{"compound": "gas-phase dissociative electron attachment e⁻ + SiH(OMe)2 → SiH(OMe)⁻ + OCH3", "method": "CCSD(T)//ωB97X-D3(BJ)", "remark": "not checked against measurements", "thermochemical threshold energy at 0 K [eV]": 2.98}
{"compound": "gas-phase dissociative electron attachment e⁻ + AlH2(OiPr) → AlH(OiPr) + H⁻", "method": "CCSD(T)//ωB97X-D3(BJ)", "remark": "not checked against measurements", "thermochemical threshold energy at 0 K [eV]": 2.88}
{"compound": "the gas-phase dissociative electron attachment e⁻ + ZrCl(OMe) → Zr(OMe) + Cl⁻", "method": "B2GP-PLYP-D3(BJ)//ωB97X-D3(BJ)", "remark": "not checked against measurements; a ground state's spin is unsure; spin-contaminated", "thermochemical threshold energy at 0 K [eV]": 1.68}
{"compound": "electron-attachment-induced cleavage of vapor-phase RuI2 into neutral RuI and the atomic iodine anion", "method": "B2GP-PLYP-D3(BJ)//ωB97X-D3(BJ)", "remark": "not checked against measurements", "thermochemical threshold energy at 0 K [eV]": -0.19}